Computed values

We ran r2SCAN on MgIrZn2O6 [R3] and found that its N(E) within ~0.4 eV of E$_F$ is 0.545 states/eV per atom.
We ran rVV10 on Bi substituting for Nb (site 2 of 2) in NbSe2 [P63/mmc] (1 in 12) and found that its substitutional energy is 3.19 eV.
We ran r2SCAN on Sn5S6 [C2/m] and found that its unit-cell parameter a is 7.564 Å, its lattice parameter b is 11.26 Å, its lattice constant c is 7.099 Å, its volumetric mass density is 4.432 g/cc, its ⟨d$_{NN}$⟩ is 2.613 Å and its conventional unit-cell parameter β is 103.0 deg.
We ran LDA on the (100) surface of ScZr2Zn5 [I4/mmm] (11.1 Å film) and found that its workfunction is 3.67 eV.